{"formula": "4H-silicon carbide", "sg": "P6₃mc, no. 186", "case": "Sc-for-Si substitution adjacent to a vanadium-for-Si substitution, 4H polytype, charge -1, spin 1/2, on the quasi-cubic site of Si and the quasi-cubic site of Si, about C1 symmetry, nucleus: V with 4 C at 1.88 to 2.00 Å, part of the defect and with the most spin", "xc": "DD-PBE0 on HSE06 geometries", "remark": "not checked against measurements", "⁵¹V quadrupolar coupling constant [MHz]": -4.29}
{"formula": "2H-aluminum nitride", "case": "vanadium-for-Al substitution, charge -1, spin 3/2, about C1 symmetry, nucleus: V with 4 N at 2.06 to 2.11 Å, part of the defect and with the most spin", "xc": "DD-PBE0 on HSE06 geometries", "remark": "not checked against measurements; the sign means little, as η is near 1", "⁵¹V quadrupolar coupling constant [MHz]": 5.40}